Computed values

Calculations on one Sr atom on a free-standing 1H-MoSe2 sheet with a MoSe3 vacancy complex cut from the top side, three Se neighbours of the missing Mo being absent (transition-state structure for through-plane migration across the sheet) with r2SCAN+rVV10 yield a ΔE_def(sheet) of 1.96 eV.

Calculations on one Cr atom on suspended single-layer 1H-MoSe2 with two adjacent Se2 double vacancies, each an empty column (transition-state structure for through-plane migration across the sheet) with r2SCAN+rVV10 yield a ΔE_def(sheet) of 0.56 eV.